DFT results

According to HSE06, the N<sub>O</sub> defect in bixbyite In<sub>2</sub>O<sub>3</sub> in Ia-3 (charge +3, spin 1, about C1 symmetry) (remark: such values missed their lab check; not corrected for spin contamination) has a spin-spin dipolar zero-field splitting parameter D of 35413 MHz and a magnitude of the transverse zero-field splitting from dipolar spin-spin coupling alone of 285 MHz.